DFT results

compound  symmetry  functional  mean interband ε″ (800–2500 nm)
Ag1 Ba1 Ge2  Cmcm, No. 63  r2SCAN  22
Ca1 Cr2 O8 Sc1  I-4m2, No. 119  r2SCAN+U  0.76
Al1 Au1 Ta1  I4mm, No. 107  r2SCAN  29
HfPd6Cu2  C2/m  r2SCAN  46
Co2 Ni1 Pa1  P4/mmm, No. 123  r2SCAN  17
Mo1 Ti3 Zn2  P4/mmm, No. 123  r2SCAN  30
As1 C1 Zr2  P6_3/mmc, No. 194  r2SCAN  9.8
SrAg5Te4  Immm  r2SCAN+rVV10  6.2
Sb2 Yb1 Zn2  P-3m1, No. 164  r2SCAN+rVV10  7.7
Ge1 Ru2 Ta1  I4/mmm, No. 139  r2SCAN  6.1
Au1 La3 Pd8  R3m, No. 160  r2SCAN  35
RuAu2Zn5  I4/mmm  r2SCAN  23
N8 Ti7 V1  Fm-3m, No. 225  r2SCAN  36
B4 Mn1 Mo1 W2  Pmm2, No. 25  r2SCAN  44
Cu1 La4 Ru1  C2/c, No. 15  r2SCAN  37
Au10 Ba1 Sn1  Pmmm, No. 47  r2SCAN  41